- tetragonal Sc<sub>4</sub>Pd<sub>3</sub>Ag (P4/mmm): r²SCAN atomic volume 18 Å³/atom
- monoclinic ordered SnSe<sub>0.2</sub>S<sub>0.8</sub> (C2/m): r2SCAN+rVV10 atomic volume 25 Å³/atom
- monoclinic La<sub>2</sub>NiRhO<sub>6</sub> (P2<sub>1</sub>/c): r2SCAN+U atomic volume 12 Å³/atom
- orthorhombic YMo<sub>2</sub>Fe<sub>10</sub> (Immm): r²SCAN atomic volume 14 Å³/atom
- tetragonal Ta<sub>2</sub>MoFe (P4/mmm): r²SCAN atomic volume 16 Å³/atom
- monoclinic Ba<sub>2</sub>Sr<sub>6</sub>Ca (C2/m): r²SCAN atomic volume 57 Å³/atom
- rhombohedral SbAsP<sub>2</sub> (R3m): r2SCAN+rVV10 atomic volume 22 Å³/atom
- YPd4Al3 (R-3m): r²SCAN atomic volume 17 Å³/atom
- ZnHCl (P21/c): r2SCAN+rVV10 atomic volume 18 Å³/atom
- tetragonal Ni<sub>15</sub>AlSn<sub>4</sub> (P4/mmm): r²SCAN atomic volume 12 Å³/atom
- monoclinic Tl<sub>2</sub>SbCl<sub>5</sub> (C2): r2SCAN+rVV10 atomic volume 35 Å³/atom
- orthorhombic Sr<sub>2</sub>RhIrGe<sub>2</sub> (Ibam): r2SCAN+rVV10 atomic volume 24 Å³/atom
- triclinic KCo<sub>2</sub>PdBr<sub>8</sub> (P-1): r2SCAN+U+rVV10 atomic volume 28 Å³/atom
- triclinic MoGaAl (P1): r²SCAN atomic volume 15 Å³/atom
- monoclinic Cd<sub>3</sub>Ga<sub>2</sub>Te<sub>6</sub> (C2): r2SCAN+rVV10 atomic volume 33 Å³/atom
- orthorhombic ScMg<sub>2</sub>Rh<sub>2</sub> (Cmmm): r²SCAN atomic volume 18 Å³/atom
- CsNiNbO2F4 (C2): r2SCAN+U atomic volume 16 Å³/atom
- trigonal BiCdInBr<sub>6</sub> (P-31c): r2SCAN+rVV10 atomic volume 35 Å³/atom
- monoclinic Ca<sub>3</sub>Cr<sub>2</sub>Si<sub>4</sub>O<sub>14</sub> (C2/c): r2SCAN+U atomic volume 12 Å³/atom
- tetragonal SrZn<sub>2</sub>AlSn (I4mm): r²SCAN atomic volume 23 Å³/atom
- monoclinic Y<sub>4</sub>O (C2/c): r2SCAN+rVV10 atomic volume 29 Å³/atom
- Sr2Pd4GaAs3 (P-4m2): r²SCAN atomic volume 20 Å³/atom
- Mg3Pd4Zn4 (I4/mmm): r²SCAN atomic volume 15 Å³/atom
- tetragonal ScIn<sub>3</sub>F<sub>6</sub> (I4/m): r²SCAN atomic volume 18 Å³/atom
- orthorhombic VRh<sub>4</sub>Ir (Cmmm): r²SCAN atomic volume 14 Å³/atom
- monoclinic Li<sub>3</sub>Ge<sub>3</sub>P<sub>7</sub> (P2<sub>1</sub>/m): r²SCAN atomic volume 20 Å³/atom
- Ca6Ga2Al (Immm): r²SCAN atomic volume 31 Å³/atom
- Ag5Co3F12 (P-62m): r2SCAN+U atomic volume 13 Å³/atom
- monoclinic BaRhPdBi<sub>2</sub> (P2<sub>1</sub>/m): r2SCAN+rVV10 atomic volume 25 Å³/atom
- tetragonal TiMnIr<sub>2</sub> (P4/mmm): r²SCAN atomic volume 14 Å³/atom
- FeAlIrO6 (P-31c): r2SCAN+U atomic volume 10 Å³/atom
- monoclinic Co<sub>3</sub>TeO<sub>8</sub> (C2/c): r2SCAN+U+rVV10 atomic volume 11 Å³/atom